Fe₃Ni₅ (Cmmm) | DFT-r2SCAN | number of electrons in occupied 3d states per Fe atom: 6.7 | DOS-weighted average of E − E_F over occupied Fe 3d states: -3.29 eV | number of electrons in occupied 3d states per Ni atom: 8.8 | DOS-weighted average of E − E_F over occupied Ni 3d states: -2.46 eV
InVI₂F (P4/mmm) | r2SCAN+U+rVV10 | number of electrons in occupied 5p states per I atom: 5.3 | mean energy of the filled iodine 5p states measured from the valence band edge: -3.10 eV | number of electrons in occupied 2p states per F atom: 5.7 | mean energy of the filled fluorine 2p states measured from the valence band edge: -5.32 eV